Simulation summary

PET-OMat-S (machine-learned potential) gives Ga3SbAs2 (I-4m2) a cell volume per atom of 26 A^3/atom.
LDA gives ordered Sn0.1Si0.9 (I-4) a cell volume per atom of 21 A^3/atom.
rev-vdW-DF2 gives ordered MoS0.25Se0.25Te1.5 (P3m1) a cell volume per atom of 24 A^3/atom.
r²SCAN gives O6PbSrZr2 (P4/mmm) a cell volume per atom of 14 A^3/atom.